First-principles data

| Crystal | Space group | Theory | Remark | Energy of formation [eV/atom] | expt. |
|---|---|---|---|---|---|
| Ga2BP3 | P3m1, #156 | GGA-PBEsol | - | -0.19 | - |
| MoWCGe | P3m1, #156 | r²SCAN | - | 0.07 | - |
| BaLiAs | P6_3/mmc, #194 | PET-OMAD-S (machine-learned potential) | - | -0.98 | - |
| calcite-type MgCO3 | - | r²SCAN | doubtful: it includes the strain energy of another functional's geometry | -2.25 | formation enthalpy -266 kcal/mol (298 K) |
| defect chalcopyrite In2ZnSe4 | - | LDA | - | -0.55 | - |
| Pb3SnTe4 | Pm-3m, #221 | WC | - | -0.37 | - |
| Al2RhRu | P4/mmm, #123 | r²SCAN | - | -0.99 | - |
| AuGa2 | Fm-3m | GGA-PBE | - | -0.24 | - |
| WTaSi4 | Cmmm, #65 | r²SCAN | - | -0.34 | - |
| InB3P4 | I-42m | PET-OMAD-S (machine-learned potential) | - | -0.10 | - |
| Ru3Ta2Ti | P4/mmm, #123 | GGA-PBEsol | - | -0.45 | - |
| ordered Cd0.5Zn0.5Se | P-4m2, #115 | r²SCAN | - | -0.78 | - |
| WIn3 | Fm-3m, #225 | PW91 | - | 0.91 | - |
| InAg2 | R-3m, #166 | GGA-PBEsol | - | 0.02 | - |
| Al2RhTa | P4/mmm, #123 | PET-OMat-S (machine-learned potential) | - | -0.47 | - |
| MoTa | Pm-3m, #221 | GGA-PBEsol | - | -0.19 | - |
| AlGa2P3 | P3m1, #156 | GGA-PBE | - | -0.49 | - |
| TiNbCAs | P4/mmm | MACE-MPA-0 (machine-learned potential) | - | -0.22 | - |
| MoNi | Pm-3m, #221 | SevenNet-l3i5 (machine-learned potential) | - | 0.17 | - |
| Al3Ru4Si | Im-3m, #229 | LDA | - | -0.67 | - |
| Sn2Ag2Sr | I4/mmm, #139 | r²SCAN | - | -0.39 | - |
| CuIr3 | P-6m2, #187 | GGA-PBE | - | 0.11 | - |
| ordered AlAs0.75Sb0.25 | P3m1, #156 | PET-OMAD-S (machine-learned potential) | - | -0.32 | - |
| Na2In | I4/mcm | GGA-PBEsol | - | -0.07 | - |